First-principles data

monoclinic O2Zr, Cl_O-Y_Zr complex, charge -1, spin 1/2, on the O site with 3 Zr at a mean 2.09 Å, about C1 symmetry, nucleus: Zr with 7 O at 2.06 to 2.29 Å, 5.56 Å from the atom with the most spin
functional: hybrid DFT (HSE06)
remark: hardly checked against measurements for such a metal; the orbital term is left out, and may be large; the isotropic part lacks core polarization
Zr-91 spin-dipolar hyperfine constant A_dip (A∥ = A_iso + 2A_dip): 0.31 MHz